[r2SCAN] diffusion of the interstitial Cu along the Σ13 (31-40) twin boundary in WC-type TaN (remark: not checked against measurements): segregation energy relative to the same defect in bulk TaN (negative = favourable) = -5.67 eV